DFT results

[PET-OMat-S (machine-learned potential)] Sr2Fe4GeP3 in Amm2: cell volume per atom = 16.8 Å³/atom
[r²SCAN] FeCo2Ga in Fm-3m: mean density of states in a window of roughly ±0.2 eV centred on EF = 0.385 states/eV per atom, average vF = 5.008 10⁵ m/s, spin polarization around the Fermi energy = -4.59 %, largest atomic spin magnetic moment = 2.914 μ_B
[PBEsol] CrRh2Te4 in C2/m, -2% biaxial strain parallel to (100): computed energy gap = 0.00 eV
[rVV10] C6H2Cl2O4 in P2_1/c: computed energy gap = 0.90 eV
[BLYP+D3] C6H12O2 in P-1: computed energy gap = 5.26 eV
[PET-OMat-S (machine-learned potential)] Cs2InBiBr6 in Fm-3m, -2% biaxial strain in the (001) plane: cell volume per atom = 41.8 Å³/atom
[HSE12s] MoPd6Au2 in C2/m: computed energy gap = 0.00 eV
[r²SCAN] CdSnSi2O7 in C2: harmonic mean of the directional hole effective masses = 1.766 m_e, median energy of optical excitations = 11.66 eV